DFT results

wurtzite GaN with Mg on 6.25% of the cation sites and W on 2.08% of the cation sites, stress-free, one quasi-random Ga44Mg3WN48 cell, single domain by DFT-r2SCAN (remark: not checked against measurements) → elastic constant C11 340 GPa, elastic constant C12 128 GPa, elastic constant C13 94 GPa, elastic constant C33 360 GPa, elastic constant C44 92 GPa
Lu-doped wurtzite GaN with Lu on 16.7% of cation sites, (0001) growth plane, -2% biaxial strain, one quasi-random Ga40Lu8N48 simulation cell, free of domain walls by DFT-PBEsol (remark: not checked against measurements) → elastic constant C11 308 GPa, elastic constant C12 149 GPa, elastic constant C13 118 GPa, elastic constant C33 320 GPa, elastic constant C44 68 GPa
polar orthorhombic (Pca21) HfO2 with Tm on 12.5% of the cation sites and compensating vacancies on 3.12% of the O sites, mechanically free, single Hf28Tm4O62 SQS, monodomain, long axis as 1, polarization as 3, sign of P taken from the fluorite reference by DFT-r2SCAN (remark: not checked against measurements) → elastic constant C11 345 GPa, elastic constant C22 387 GPa, elastic constant C33 393 GPa, elastic constant C23 132 GPa, elastic constant C13 111 GPa, elastic constant C12 142 GPa
Ce-doped polar orthorhombic HfO2 (Pca2₁) with Ce on 6.25% of cation sites, ε_biax = +3%, (111) film, one Hf30Ce2O64 SQS, monodomain, axes: 1 long, 3 along P (P = 0 in fluorite) by r²SCAN+rVV10 (remark: not checked against measurements) → elastic constant C11 230 GPa, elastic constant C22 366 GPa, elastic constant C33 364 GPa, elastic constant C23 103 GPa, elastic constant C13 49 GPa, elastic constant C12 74 GPa